Calculated properties

When the initial uptake of tricarbonyl(trimethylenemethane)ruthenium after the inhibitor aniline (100 Pa; a layer with a one-molecule gap in each cell wherever it stays) on clean (0001) surface of cobalt in comparison with amorphous SiO2 bearing 4.1 OH per square nanometer (P_prec = 10 Pa) is calculated with transition-state theory on r2SCAN+rVV10 (no better than guessing on published processes) (remark: this method missed its lab check on sticking probabilities; first steps on ideal surfaces, not a film's selectivity; one patch of a glass that a learned potential made; the limits are for a further step that takes 1 s or no time; the reference surface relaxed to a lower form; the slab has a lower form; this approach missed its lab check on selectivity; uptake on Co(0001) is rough), the lower bound on the base-10 logarithm of the uptake rate on Co(0001) relative to SiO2 at 250 °C is 7.3, the lower bound on the base-10 logarithm of the uptake rate on Co(0001) relative to SiO2 at 350 °C is 7.0, the upper estimate of log10 of the uptake rate on Co(0001) relative to SiO2 at 250 °C is 8.8 and the upper estimate of log10 of the uptake rate on Co(0001) relative to SiO2 at 350 °C is 10.3.